DFT results

According to transition-state theory on r2SCAN+rVV10, the reaction [C2H5O]* + Ru(EtCp)2 → EtCp* + [C2H5O]Ru(EtCp) (Ru(EtCp)2 = bis(ethylcyclopentadienyl)ruthenium) at a full inhibitor layer of ethanol (bound by EtOH → C2H5O* + ½ H2; 6.7 per nm²) on bare W(110) surface (1.48 nm² cell, gas at 10 Pa) (remark: not checked against measurements; an inhibitor lifts off the surface, over an unknown barrier; from a constrained structure, not a true saddle; with estimated vibrations) has a log10 of the first-order pre-exponential factor for reaction of the adsorbed species in s⁻¹ at 250 °C of 12.6 and a log10 of the rate constant from the adsorbed state in s⁻¹ at 250 °C of -35.8.
According to transition-state theory on r2SCAN+rVV10, the reaction Mo(C6H6)2 → Mo(C6H6)* + C6H6 at a full inhibitor layer of aniline (bound by aniline + OH* → C6H6N* + H2O; 4.5 per nm²) on non-crystalline Al2O3 with 7.2 surface OH groups per square nanometer (1.11 nm² cell, gas at 10 Pa) (remark: not checked against measurements; a structure isn't fully relaxed; a surface atom is drawn up, over an unknown barrier; from a constrained structure, not a true saddle; one patch of a glass that a learned potential made; the slab has a lower form; with estimated vibrations) has a log10 of the first-order pre-exponential factor for reaction of the adsorbed species in s⁻¹ at 250 °C of 13.5 and a log10 of the rate constant from the adsorbed state in s⁻¹ at 250 °C of -79.2.
According to transition-state theory on r2SCAN+rVV10, the reaction [C5H5N]* + Ru(tmm)(CO)3 → [C5H5N]Ru(tmm)(CO)2* + CO (Ru(tmm)(CO)3 = tricarbonyl(trimethylenemethane)ruthenium) at a full inhibitor layer of pyridine (bound by pyridine → pyridine*; 2.5 per nm²) on bare Ru(0001) (1.57 nm² cell, gas at 10 Pa) (remark: not checked against measurements; an unconfirmed saddle; with estimated vibrations) has a log10 of the first-order pre-exponential factor for reaction of the adsorbed species in s⁻¹ at 250 °C of 12.5 and a log10 of the rate constant from the adsorbed state in s⁻¹ at 250 °C of -3.2.
At the transition-state theory on r2SCAN+rVV10 level, the reaction [C11H19O2]* + MoCl5 → Cl* + [C11H19O2]MoCl4 at a full inhibitor layer of 2,2,6,6-tetramethyl-3,5-heptanedione (enol) (bound by Hthd + NH2* → C11H19O2* + NH3; 1.7 per nm²), less one molecule per cell, on amorphous Si3N4 with 4.3 NH2 and 4.3 NH per nm² (1.16 nm² cell, gas at 10 Pa) (remark: not checked against measurements; a higher saddle may lie on the way; from a constrained structure, not a true saddle; its edge-sharing tetrahedra may be unusually reactive; one patch of a glass that a learned potential made; the adsorbed precursor is ionized, so this holds only at about one per cell; the reference layer relaxed to a lower form; the slab has a lower form; with estimated vibrations) shows a log10 of the first-order pre-exponential factor for reaction of the adsorbed species in s⁻¹ at 400 °C of 10.6 and a log10 of the rate constant from the adsorbed state in s⁻¹ at 400 °C of -16.3.